Compound  System  Functional  Remark  Result
amorphous oxide with a metal composition of In:Ga:Zn = 10:1:1  O atom (neighbours Ga at 1.84 Å (which has 4 O), Zn at 2.07 Å (5 O), In at 2.14 Å (5 O)), defect-free, quenched sample 5, 1 eV broadening, energy scale calibrated to ZnO's measured peak  r2SCAN with a full core hole  such values missed their lab check; a learned potential made the glass  photon energy at which the O K-edge absorption cross section first reaches 0.25 Mb 531.81 eV; absorption-weighted mean photon energy ⟨E⟩ at the O K edge from 528 to 548 eV 538.42 eV; O K-edge XAS peak position (1st of 3 peaks) 534.6 eV; position of the 2nd of 3 oxygen K-edge absorption peaks 537.1 eV; oxygen K-edge NEXAFS peak position (3rd peak out of 3) 544.6 eV
amorphous In-Ga-Zn oxide (In:Ga:Zn = 5:1:6)  O atom (of those within 4 Å) whose 1s level changes most at an O vacancy (charge +2)  r2SCAN with half a core hole  such values missed their lab check; a learned potential made the glass; some sites aren't minima in HSE06; some sites include a lasting rearrangement of the glass  mean of 28 site-resolved O K-edge NEXAFS onsets (threshold of 0.25 Mb, spectra broadened by 1 eV and calibrated to the experimental peak of ZnO) 531.26 eV; photon energy at which the O K-edge absorption cross-section rises to 0.25 Mb (lowest of 28 sites, 1 eV broadening, calibrated on the experimental ZnO peak) 530.13 eV; maximum O K-edge absorption onset over 28 sites (cross-section threshold 0.25 Mb, 1 eV broadening, calibrated to the measured ZnO peak) 532.18 eV; 1σ(E$_{onset}$) for O K-edge absorption over 28 sites 0.52 eV; mean O K-edge onset energy of the 3 sites coordinated by 2 In and 1 Zn (at a cross section of 0.25 Mb, 1 eV broadening, aligned to the experimental ZnO peak) 530.94 eV; site-averaged O K-edge XANES onset energy (3 sites with 4 In nearest neighbors, 0.25 Mb cross-section criterion, 1 eV broadening, energy scale aligned with the measured ZnO peak) 530.67 eV
amorphous indium zinc oxide with an atomic In:Zn ratio of 1:2  O atom (neighbours Zn at 1.89 Å (which has 3 O), Zn at 2.07 Å (4 O), In at 2.29 Å (6 O), In at 2.32 Å (5 O); 2.3 Å from the defect) at an O vacancy (charge 0; the missing O was bonded to 5 Zn; nearest metals Zn at 1.7 Å, Zn at 1.8 Å, Zn at 2.0 Å, Zn at 2.1 Å and Zn at 2.5 Å), 1 eV broadening, energy scale calibrated to ZnO's measured peak  LAK with a full core hole on r2SCAN geometries  such values missed their lab check; a learned potential made the glass; it may ionize in a larger cell  photon energy at which the O K-edge absorption cross section first reaches 0.25 Mb 531.41 eV; absorption-weighted mean photon energy ⟨E⟩ at the O K edge from 528 to 548 eV 538.26 eV; O K-edge XAS peak position (1st of 3 peaks) 533.4 eV; position of the 2nd of 3 oxygen K-edge absorption peaks 538.4 eV; oxygen K-edge NEXAFS peak position (3rd peak out of 3) 544.1 eV
amorphous oxide with a metal composition of In:Ga:Zn = 1:3:2  O atom (neighbours Ga at 1.80 Å (which has 4 O), Ga at 1.86 Å (4 O), Zn at 2.05 Å (5 O); 3.01 Å from the defect) at an O vacancy (charge 0; the missing O was bonded to 1 In and 2 Ga; nearest metals Ga at 1.8 Å, In at 1.8 Å, Ga at 2.8 Å, Ga at 3.3 Å and Zn at 3.3 Å), 1 eV broadening, energy scale calibrated to ZnO's measured peak  r2SCAN with half a core hole  such values missed their lab check; a learned potential made the glass  photon energy at which the O K-edge absorption cross section first reaches 0.25 Mb 531.60 eV; absorption-weighted mean photon energy ⟨E⟩ at the O K edge from 528 to 548 eV 539.47 eV; O K-edge XAS peak position (1st of 4 peaks) 535.1 eV; position of the 2nd of 4 oxygen K-edge absorption peaks 538.4 eV; oxygen K-edge NEXAFS peak position (3rd peak out of 4) 540.9 eV; position of the 4th of 4 absorption peaks at the O K edge 545.5 eV
amorphous gallium zinc oxide with an atomic Ga:Zn ratio of 5:1  O atom (neighbours Ga at 1.80 Å (which has 4 O), Ga at 1.84 Å (3 O); 2.34 Å from the defect) at an O vacancy (charge 0; the missing O was bonded to 3 Ga; nearest metals Ga at 1.2 Å, Ga at 1.7 Å, Ga at 2.6 Å, Ga at 3.1 Å and Ga at 3.1 Å), 1 eV broadening, energy scale calibrated to ZnO's measured peak  LAK with a full core hole on r2SCAN geometries  such values missed their lab check; a learned potential made the glass; includes a lasting rearrangement of the glass  photon energy at which the O K-edge absorption cross section first reaches 0.25 Mb 531.44 eV; absorption-weighted mean photon energy ⟨E⟩ at the O K edge from 528 to 548 eV 538.40 eV; O K-edge XAS peak position (1st of 4 peaks) 532.7 eV; position of the 2nd of 4 oxygen K-edge absorption peaks 537.0 eV; oxygen K-edge NEXAFS peak position (3rd peak out of 4) 542.6 eV; position of the 4th of 4 absorption peaks at the O K edge 547.2 eV
amorphous indium zinc oxide with an atomic In:Zn ratio of 1:1  O atom (neighbours Zn at 1.93 Å (which has 4 O), In at 2.06 Å (5 O), In at 2.19 Å (6 O), In at 2.52 Å (5 O)), defect-free, quenched sample 6, rearranged to a lower form, 1 eV broadening, energy scale calibrated to ZnO's measured peak  r2SCAN with half a core hole  such values missed their lab check; a learned potential made the glass  photon energy at which the O K-edge absorption cross section first reaches 0.25 Mb 530.85 eV; absorption-weighted mean photon energy ⟨E⟩ at the O K edge from 528 to 548 eV 538.31 eV; O K-edge XAS peak position (1st of 3 peaks) 532.6 eV; position of the 2nd of 3 oxygen K-edge absorption peaks 538.6 eV; oxygen K-edge NEXAFS peak position (3rd peak out of 3) 544.4 eV
amorphous Ga-Zn oxide (Ga:Zn = 2:1)  O atom (neighbours Ga at 1.86 Å (which has 5 O), Ga at 1.90 Å (5 O), Zn at 2.00 Å (5 O)), defect-free, quenched sample 1, 1 eV broadening, energy scale calibrated to ZnO's measured peak  r2SCAN with a full core hole  such values missed their lab check; a learned potential made the glass  photon energy at which the O K-edge absorption cross section first reaches 0.25 Mb 532.35 eV; absorption-weighted mean photon energy ⟨E⟩ at the O K edge from 528 to 548 eV 538.69 eV; O K-edge XAS peak position (1st of 2 peaks) 534.3 eV; position of the 2nd of 2 oxygen K-edge absorption peaks 538.7 eV
amorphous oxide with a metal composition of In:Ga:Zn = 1:3:6  O atom (of a hydroxyl; neighbours Zn at 1.98 Å (which has 4 O), Zn at 2.05 Å (4 O), Zn at 2.08 Å (4 O); H at 0.997 Å; 1.0 Å from the defect) at interstitial H (charge +1; as a hydroxyl; nearest metals Zn at 2.4 Å, Zn at 2.4 Å, Zn at 2.5 Å, Ga at 2.6 Å and Zn at 2.6 Å), 1 eV broadening, energy scale calibrated to ZnO's measured peak  LAK with a full core hole on r2SCAN geometries  such values missed their lab check; a learned potential made the glass  photon energy at which the O K-edge absorption cross section first reaches 0.25 Mb 533.88 eV; absorption-weighted mean photon energy ⟨E⟩ at the O K edge from 528 to 548 eV 539.83 eV; O K-edge XAS peak position (1st of 3 peaks) 536.0 eV; position of the 2nd of 3 oxygen K-edge absorption peaks 538.8 eV; oxygen K-edge NEXAFS peak position (3rd peak out of 3) 546.9 eV
amorphous oxide with a metal composition of In:Ga:Zn = 3:1:1  O atom (neighbours Ga at 1.85 Å (which has 4 O), In at 2.07 Å (6 O), In at 2.14 Å (6 O)), defect-free, quenched sample 5, 1 eV broadening, energy scale calibrated to ZnO's measured peak  LAK with a full core hole on r2SCAN geometries  such values missed their lab check; a learned potential made the glass  photon energy at which the O K-edge absorption cross section first reaches 0.25 Mb 531.96 eV; absorption-weighted mean photon energy ⟨E⟩ at the O K edge from 528 to 548 eV 538.32 eV; O K-edge XAS peak position (1st of 2 peaks) 534.7 eV; position of the 2nd of 2 oxygen K-edge absorption peaks 538.5 eV
amorphous Ga-Zn oxide (Ga:Zn = 1:2)  O atom (neighbours Ga at 1.85 Å (which has 4 O), Ga at 1.91 Å (3 O), Zn at 1.94 Å (4 O); 3.21 Å from the defect) at an O vacancy (charge 0; the missing O was bonded to 3 Ga; nearest metals Ga at 1.4 Å, Ga at 1.7 Å, Ga at 2.4 Å, Zn at 3.4 Å and Zn at 3.7 Å), 1 eV broadening, energy scale calibrated to ZnO's measured peak  r2SCAN with a full core hole  such values missed their lab check; a learned potential made the glass; includes a lasting rearrangement of the glass  photon energy at which the O K-edge absorption cross section first reaches 0.25 Mb 532.58 eV; absorption-weighted mean photon energy ⟨E⟩ at the O K edge from 528 to 548 eV 538.59 eV; O K-edge XAS peak position (1st of 2 peaks) 534.1 eV; position of the 2nd of 2 oxygen K-edge absorption peaks 536.3 eV
amorphous InGaZnO$_4$ quenched at 270 K/ps  O atom (neighbours Zn at 2.09 Å (which has 4 O), In at 2.11 Å (5 O), In at 2.19 Å (6 O), In at 2.22 Å (5 O); 2.65 Å from the defect) at an O vacancy (charge 0; the missing O was bonded to 2 In and 1 Ga; nearest metals Ga at 1.7 Å, In at 2.0 Å, In at 2.5 Å, Zn at 2.9 Å and In at 3.0 Å), 1 eV broadening, energy scale calibrated to ZnO's measured peak  r2SCAN with a full core hole  such values missed their lab check; a learned potential made the glass  photon energy at which the O K-edge absorption cross section first reaches 0.25 Mb 531.26 eV; absorption-weighted mean photon energy ⟨E⟩ at the O K edge from 528 to 548 eV 538.08 eV; O K-edge XAS peak position (1st of 3 peaks) 533.7 eV; position of the 2nd of 3 oxygen K-edge absorption peaks 535.5 eV; oxygen K-edge NEXAFS peak position (3rd peak out of 3) 539.9 eV
amorphous indium gallium oxide with an atomic In:Ga ratio of 2:1  O atom (neighbours Ga at 1.80 Å (which has 4 O), Ga at 1.85 Å (4 O), In at 2.24 Å (6 O); 1.92 Å from the defect) at an O vacancy (charge +2; the missing O was bonded to 3 Ga; nearest metals Ga at 2.2 Å, Ga at 2.5 Å, Ga at 2.6 Å, Ga at 2.8 Å and Ga at 3.1 Å), 1 eV broadening, energy scale calibrated to ZnO's measured peak  r2SCAN with a full core hole  such values missed their lab check; a learned potential made the glass; the structure isn't a minimum in HSE06  photon energy at which the O K-edge absorption cross section first reaches 0.25 Mb 532.31 eV; absorption-weighted mean photon energy ⟨E⟩ at the O K edge from 528 to 548 eV 538.93 eV; O K-edge XAS peak position (1st of 3 peaks) 533.9 eV; position of the 2nd of 3 oxygen K-edge absorption peaks 538.1 eV; oxygen K-edge NEXAFS peak position (3rd peak out of 3) 546.5 eV
In$_2$O$_3$ with an amorphous structure  O atom (neighbours In at 2.03 Å (which has 5 O), In at 2.07 Å (6 O), In at 2.17 Å (6 O)), defect-free, quenched sample 7, 1 eV broadening, energy scale calibrated to ZnO's measured peak  r2SCAN with a full core hole  such values missed their lab check; a learned potential made the glass  photon energy at which the O K-edge absorption cross section first reaches 0.25 Mb 531.20 eV; absorption-weighted mean photon energy ⟨E⟩ at the O K edge from 528 to 548 eV 538.27 eV; O K-edge XAS peak position (1st of 3 peaks) 533.2 eV; position of the 2nd of 3 oxygen K-edge absorption peaks 538.5 eV; oxygen K-edge NEXAFS peak position (3rd peak out of 3) 542.1 eV
amorphous oxide with a metal composition of In:Ga:Zn = 1:4:1  O atom (neighbours Ga at 1.80 Å (which has 4 O), Ga at 1.85 Å (4 O), In at 2.31 Å (6 O)), defect-free, quenched sample 6, 1 eV broadening, energy scale calibrated to ZnO's measured peak  r2SCAN with a full core hole  such values missed their lab check; a learned potential made the glass  photon energy at which the O K-edge absorption cross section first reaches 0.25 Mb 532.39 eV; absorption-weighted mean photon energy ⟨E⟩ at the O K edge from 528 to 548 eV 538.48 eV; O K-edge XAS peak position (1st of 4 peaks) 533.7 eV; position of the 2nd of 4 oxygen K-edge absorption peaks 536.1 eV; oxygen K-edge NEXAFS peak position (3rd peak out of 4) 537.9 eV; position of the 4th of 4 absorption peaks at the O K edge 542.7 eV
amorphous oxide with a metal composition of In:Ga:Zn = 1:1:2  O atom (of a hydroxyl; neighbours Ga at 2.07 Å (which has 5 O), In at 2.12 Å (4 O); H at 0.979 Å; 0.98 Å from the defect) at interstitial H (charge +1; as a hydroxyl; nearest metals Ga at 2.5 Å, In at 2.6 Å, In at 2.7 Å, Ga at 2.9 Å and Zn at 3.0 Å), 1 eV broadening, energy scale calibrated to ZnO's measured peak  r2SCAN with half a core hole  such values missed their lab check; a learned potential made the glass  photon energy at which the O K-edge absorption cross section first reaches 0.25 Mb 532.51 eV; absorption-weighted mean photon energy ⟨E⟩ at the O K edge from 528 to 548 eV 539.72 eV; O K-edge XAS peak position (1st of 2 peaks) 537.9 eV; position of the 2nd of 2 oxygen K-edge absorption peaks 540.9 eV
amorphous In-Ga-Zn oxide (In:Ga:Zn = 3:1:2)  O atom (neighbours Ga at 1.92 Å (which has 5 O), Zn at 2.07 Å (4 O), In at 2.14 Å (5 O), Zn at 2.22 Å (5 O)), defect-free, quenched sample 6, 1 eV broadening, energy scale calibrated to ZnO's measured peak  r2SCAN with a full core hole  such values missed their lab check; a learned potential made the glass  photon energy at which the O K-edge absorption cross section first reaches 0.25 Mb 531.93 eV; absorption-weighted mean photon energy ⟨E⟩ at the O K edge from 528 to 548 eV 538.18 eV; O K-edge XAS peak position (1st of 3 peaks) 535.1 eV; position of the 2nd of 3 oxygen K-edge absorption peaks 539.8 eV; oxygen K-edge NEXAFS peak position (3rd peak out of 3) 546.2 eV
amorphous In-Ga-Zn oxide (In:Ga:Zn = 5:1:3)  O atom (neighbours Zn at 1.91 Å (which has 4 O), In at 2.00 Å (4 O), In at 2.02 Å (5 O)), defect-free, quenched sample 5, 1 eV broadening, energy scale calibrated to ZnO's measured peak  r2SCAN with half a core hole  such values missed their lab check; a learned potential made the glass  photon energy at which the O K-edge absorption cross section first reaches 0.25 Mb 531.39 eV; absorption-weighted mean photon energy ⟨E⟩ at the O K edge from 528 to 548 eV 538.73 eV; O K-edge XAS peak position (1st of 3 peaks) 533.3 eV; position of the 2nd of 3 oxygen K-edge absorption peaks 537.1 eV; oxygen K-edge NEXAFS peak position (3rd peak out of 3) 545.9 eV
amorphous indium gallium oxide with an atomic In:Ga ratio of 3:1  O atom (of a hydroxyl; neighbours Ga at 2.00 Å (which has 6 O), In at 2.14 Å (6 O); H at 0.979 Å; 0.98 Å from the defect) at interstitial H (charge +1; as a hydroxyl; nearest metals Ga at 2.5 Å, In at 2.5 Å, Ga at 2.7 Å, In at 2.7 Å and Ga at 3.0 Å), 1 eV broadening, energy scale calibrated to ZnO's measured peak  LAK with a full core hole on r2SCAN geometries  such values missed their lab check; a learned potential made the glass; includes a lasting rearrangement of the glass  photon energy at which the O K-edge absorption cross section first reaches 0.25 Mb 533.15 eV; absorption-weighted mean photon energy ⟨E⟩ at the O K edge from 528 to 548 eV 539.23 eV; O K-edge XAS peak position (1st of 2 peaks) 537.6 eV; position of the 2nd of 2 oxygen K-edge absorption peaks 540.3 eV
amorphous indium zinc oxide with an atomic In:Zn ratio of 2:1  O atom (neighbours Zn at 1.90 Å (which has 5 O), In at 2.09 Å (5 O), In at 2.13 Å (6 O), In at 2.25 Å (6 O)), defect-free, quenched sample 6, 1 eV broadening, energy scale calibrated to ZnO's measured peak  LAK with a full core hole on r2SCAN geometries  such values missed their lab check; a learned potential made the glass  photon energy at which the O K-edge absorption cross section first reaches 0.25 Mb 531.92 eV; absorption-weighted mean photon energy ⟨E⟩ at the O K edge from 528 to 548 eV 538.55 eV; O K-edge XAS peak position (1st of 2 peaks) 533.5 eV; position of the 2nd of 2 oxygen K-edge absorption peaks 538.3 eV
amorphous gallium zinc oxide with an atomic Ga:Zn ratio of 1:1  O atom (neighbours Ga at 1.85 Å (which has 4 O), Ga at 1.85 Å (4 O), Zn at 2.21 Å (4 O), Zn at 2.36 Å (5 O)), defect-free, quenched sample 4, 1 eV broadening, energy scale calibrated to ZnO's measured peak  LAK with a full core hole on r2SCAN geometries  such values missed their lab check; a learned potential made the glass  photon energy at which the O K-edge absorption cross section first reaches 0.25 Mb 532.34 eV; absorption-weighted mean photon energy ⟨E⟩ at the O K edge from 528 to 548 eV 538.62 eV; O K-edge XAS peak position (1st of 6 peaks) 533.8 eV; position of the 2nd of 6 oxygen K-edge absorption peaks 535.2 eV; oxygen K-edge NEXAFS peak position (3rd peak out of 6) 536.8 eV; position of the 4th of 6 absorption peaks at the O K edge 538.3 eV
amorphous oxide with a metal composition of In:Ga:Zn = 2:1:1  O atom (neighbours Ga at 1.83 Å (which has 4 O), Zn at 1.94 Å (4 O), In at 2.11 Å (5 O); 3.02 Å from the defect) at an O vacancy (charge +2; the missing O was bonded to 1 In, 2 Ga and 1 Zn; nearest metals Ga at 2.1 Å, Ga at 2.3 Å, In at 2.7 Å, Ga at 3.0 Å and Zn at 3.0 Å), 1 eV broadening, energy scale calibrated to ZnO's measured peak  r2SCAN with a full core hole  such values missed their lab check; a learned potential made the glass; includes a lasting rearrangement of the glass  photon energy at which the O K-edge absorption cross section first reaches 0.25 Mb 531.80 eV; absorption-weighted mean photon energy ⟨E⟩ at the O K edge from 528 to 548 eV 538.48 eV; O K-edge XAS peak position (1st of 3 peaks) 534.1 eV; position of the 2nd of 3 oxygen K-edge absorption peaks 538.6 eV; oxygen K-edge NEXAFS peak position (3rd peak out of 3) 546.6 eV
amorphous In-Zn oxide (In:Zn = 1:5)  O atom (neighbours Zn at 2.03 Å (which has 4 O), In at 2.15 Å (5 O), In at 2.21 Å (5 O), In at 2.28 Å (6 O); 2.7 Å from the defect) at an O vacancy (charge 0; the missing O was bonded to 1 In and 3 Zn; nearest metals Zn at 1.7 Å, Zn at 1.8 Å, Zn at 2.1 Å, In at 2.2 Å and Zn at 2.9 Å), 1 eV broadening, energy scale calibrated to ZnO's measured peak  r2SCAN with a full core hole  such values missed their lab check; a learned potential made the glass; it may ionize in a larger cell  photon energy at which the O K-edge absorption cross section first reaches 0.25 Mb 531.26 eV; absorption-weighted mean photon energy ⟨E⟩ at the O K edge from 528 to 548 eV 538.17 eV; O K-edge XAS peak position (1st of 3 peaks) 532.6 eV; position of the 2nd of 3 oxygen K-edge absorption peaks 537.9 eV; oxygen K-edge NEXAFS peak position (3rd peak out of 3) 542.2 eV
Ga$_2$O$_3$ with an amorphous structure  O atom (neighbours Ga at 1.81 Å (which has 4 O), Ga at 1.89 Å (5 O), Ga at 2.19 Å (5 O)), defect-free, quenched sample 6, 1 eV broadening, energy scale calibrated to ZnO's measured peak  LAK with a full core hole on r2SCAN geometries  such values missed their lab check; a learned potential made the glass  photon energy at which the O K-edge absorption cross section first reaches 0.25 Mb 531.82 eV; absorption-weighted mean photon energy ⟨E⟩ at the O K edge from 528 to 548 eV 538.90 eV; O K-edge XAS peak position (1st of 3 peaks) 533.9 eV; position of the 2nd of 3 oxygen K-edge absorption peaks 538.9 eV; oxygen K-edge NEXAFS peak position (3rd peak out of 3) 541.3 eV
amorphous indium gallium oxide with an atomic In:Ga ratio of 1:2  O atom (neighbours Ga at 1.86 Å (which has 4 O), Ga at 2.12 Å (5 O), In at 2.18 Å (6 O), In at 2.20 Å (6 O)), defect-free, quenched sample 1, 1 eV broadening, energy scale calibrated to ZnO's measured peak  r2SCAN with half a core hole  such values missed their lab check; a learned potential made the glass  photon energy at which the O K-edge absorption cross section first reaches 0.25 Mb 532.32 eV; absorption-weighted mean photon energy ⟨E⟩ at the O K edge from 528 to 548 eV 538.99 eV; O K-edge XAS peak position (1st of 3 peaks) 534.8 eV; position of the 2nd of 3 oxygen K-edge absorption peaks 538.9 eV; oxygen K-edge NEXAFS peak position (3rd peak out of 3) 544.4 eV